At the PBEsol level, BeNa2SnSe4 (I-42m) shows a c33 of 67.16 GPa, a c44 of 1.05 GPa, a max. Γ phonon freq. (computed cell) of 511.1 1/cm and a Hill-averaged Poisson ratio of 0.414. According to PBEsol, In3Al3P2As4 (C222) has a Voigt–Reuss–Hill shear modulus of 34.40 GPa, an isotropic Young's modulus in the Voigt–Reuss–Hill (VRH) scheme of 88.26 GPa, a Hill-averaged Poisson ratio of 0.283 and a Vickers hardness (empirical model) of 5.194 GPa. According to PBEsol, a (10-10) slab of Sc3ZnAl3Si2 (P-62m) (d_slab = 5.8 Å) has a near-Fermi-level density of states (DOS, window half-width ≈ 0.2 eV) of 0.398 states/eV per atom. According to RS-DDH, Se substituting for Br in YClBr2 (C2/m) (1 in 16) (remark: doubtful) has a computed largest eigenvalue gap in the neighborhood of the Fermi level of 3.406 eV. At the r2SCAN level, a (11-20) slab of VFeSb (P63/mmc) (d_slab = 6.5 Å) (remark: doubtful) shows a vacuum work function of 4.35 eV. According to MACE-MPA-0 (machine-learned potential), a neutral indium vacancy in ordered In0.5Ga0.5P0.25Sb0.75 (R-3m) (32-atom supercell, referenced to the pure elements) has an energy of formation of 0.96 eV. According to HSE06, a neutral phosphorus vacancy (site 1 of 2) in Ga3NPAs (P3m1) (48-atom host supercell) (remark: doubtful: a hybrid seldom loses a moment, so this one has probably kept a false state from its start) has a computed ε(lowest unoccupied) − ε(highest occupied) of 0.000 eV, a net spin magnetization integrated over the cell of 0.094 μ_B and a maximum local spin moment of 0.077 μ_B. At the LDA level, a (0 1 0) slab of Y3RhNi (P21/m) (d_slab = 7.9 Å) shows a vacuum work function of 2.50 eV.